With AM05, we obtain for TaNbB3 [Amm2] ([010] axis strained uniaxially by +1.5%) a N(E) within ~0.2 eV of E_F of 0.268 states/eV per atom.
With OFR2, we obtain for TaV7 [I4/mmm] (shear strain of +4.5% between the [001] and [100] directions) a N(E) within ~0.2 eV of E_F of 1.750 states/eV per atom.
With WC, we obtain for Ti5Nb4Ir [P4/mmm] a N(E) within ~0.2 eV of E_F of 1.490 states/eV per atom.
Calculations on ScOs2 [Fd-3m] (lattice fixed to that of NpOs2) with HSE06 yield a N(E) within ~0.2 eV of E_F of 0.818 states/eV per atom.
With r²SCAN+rVV10, we obtain for TiZrTaSe6 [P3m1] a N(E) within ~0.2 eV of E_F of 0.364 states/eV per atom, a shear modulus (VRH average) of 26.48 GPa, a modulus of elasticity (Hill average) of 64.41 GPa, an elastic constant C11 of 123.9 GPa, an elastic constant C12 of 27.89 GPa and an elastic constant C13 of 10.82 GPa.
Calculations on FeNiAs [P-62m] (120° magnetic order) with PBEsol yield a N(E) within ~0.2 eV of E_F of 0.750 states/eV per atom, a largest local magnetic moment (spin contribution) of 1.888 Bohr magnetons and a total energy with respect to the ferromagnetically initialised state of 21.06 meV per Fe atom.
Calculations on SrCaAu2Sn2 [P-3m1] with r²SCAN yield a N(E) within ~0.2 eV of E_F of 0.317 states/eV per atom.
Calculations on LaTa2Sn2 [I4/mmm] with PBEsol yield a N(E) within ~0.2 eV of E_F of 0.383 states/eV per atom.